{"compound": "Ga3N4Sc", "space_group": "#215", "method": "LDA", "energy of mixing from ScN and GaN in the F-43m structure [meV/atom]": 65.17}
{"compound": "GaN4Sc3", "space_group": "#215", "method": "LDA", "energy of mixing from ScN and GaN in the F-43m structure [meV/atom]": 68.82}